Computed values

Formula, Space group, Case, Functional, Remark, Electron work function [eV]
As2Au4Ba, "C2/m, monoclinic", "(1 0 0) face, 4.0 Å film", DFT-PBEsol, -, 4.26
Ca2CuPd2, "Fdd2, orthorhombic", "(1 0 0) face, 4.8 Å film", vdW-DF-cx, -, 2.87
AuLaPdSn2, "P21/m, monoclinic", "(0 1 0) face, 6.9 Å film", HISS+SOC, -, 4.18
LaZnAsN, R3m, "(11-20) surface, 7.9 Å film", AM05, -, 3.70
CrNbSi, "P-62m, hexagonal", "(10-10) face, 5.7 Å film", DFT-r2SCAN, doubtful, 4.19
WNiSi, -, "(001) film, about 10 Å thick (on the ordered crystal's own axes)", DFT-HSE06, -, 4.59
Au5Ca6Pd, "Cmmm, orthorhombic", "(0 1 0) face, 22.6 Å film", DFT-PBEsol, -, 2.92
FeGa4IrY2, "Amm2, orthorhombic", "(1 1 0) face, 8.9 Å film", DFT-HSE06, not the ground state, 3.82
CuPt4, "I4/m, tetragonal", "(1 1 0) face, 12.9 Å film", r2SCAN+rVV10, -, 5.42
GaMn3, -, "(10-10)-cut slab, about 9 Å thick", DFT-HSE06, not the ground state; doubtful: the result may owe much to the strain of another method's geometry, 4.62
Mg2ScSn3, "Cmmm, orthorhombic", "(1 0 0) face, 4.5 Å film", DFT-HSE06, -, 3.80
Ga, -, "(010) film, about 12 Å thick", DFT-PBEsol, -, 4.35